Calculated properties

## monoclinic YMoN3 (#11), n-type conduction
HSE06+SOC results
thermoelectric power at 900 K and a carrier density of 1e+18 cm⁻³: -647 μV/K
thermoelectric power at 900 K and a carrier density of 1e+19 cm⁻³: -449 μV/K
thermoelectric power at 900 K and a carrier density of 1e+20 cm⁻³: -258 μV/K
thermoelectric power at 900 K and a carrier density of 1e+21 cm⁻³: -111 μV/K

## CdP2 (I4122), holes
r²SCAN+SOC results
remark: The undoped crystal's own electrons and holes change the coefficient by 10 μV/K or more up to 10¹⁸ per cm³ at 900 K, and the second set's often at heavier doping and lower temperature too. Those values hang on the gap, and on giving electrons and holes the same relaxation time. r2SCAN usually makes a gap too narrow. HSE06 gives these bands a gap of 1.36 eV
maximum PF/τ at 300 K: 7.9 ×10¹⁰ W/(m K² s)
maximum PF/τ at 600 K: 22 ×10¹⁰ W/(m K² s)
maximum PF/τ at 900 K: 38 ×10¹⁰ W/(m K² s)